First-principles data

C$_6$F$_8$O$_4$ [P$\bar{1}$], [100] axis strained by +3%, remaining dimensions unchanged
functional: GLLB-SC
calculated band gap: 5.0 eV

HfCaN$_2$ [R$\bar{3}$m], P2/m site ordering
functional: hybrid DFT (HSE06)
calculated band gap: 1.5 eV

Ga4Fe4N [I4/mmm]
functional: PBEsol+DMFT
calculated band gap: 0.0 eV

Pb$_6$S$_2$SeTe$_3$ [Pmmm], +0.75% (001) biaxial strain
functional: DFT (PBEsol)
calculated band gap: 0.0 eV

Ca2HFBr2 [P-4m2]
functional: hybrid DFT (HSE06)
calculated band gap: 5.6 eV

C$_{10}$H$_6$O$_6$ [C2/c], P = 0.5 GPa
functional: HSE06+D3(BJ)
calculated band gap: 3.2 eV

Re3Ir [Pm-3m], on the lattice of Mn3Ir
functional: r2SCAN+SOC
calculated band gap: 0.0 eV

GeIn$_2$S$_4$ [C2/m]
functional: hybrid DFT (HSE06)
calculated band gap: 1.2 eV